DFT results

Task: estimate the PBEsol result for the point defect V_Ge (q = 0) (next to 1 C) in Ge3C (space group #186) (32-atom cell, Ge-rich).
Answer: formation energy 0.10 eV